First-principles data

When Ti-site Zn in rutile TiO2 (#136) (charge -1, spin 1/2, about Cs symmetry, nucleus: Ti with 6 O at 1.85 to 2.09 Å, 2.09 Å from the atom with the most spin) is calculated with r2SCAN on HSE06 geometries (remark: this charge is never the stable one), the ⁴⁷Ti quadrupolar coupling constant is -10.6 MHz and the N↑ − N↓ in the atom's Voronoi cell is -0.027 electrons.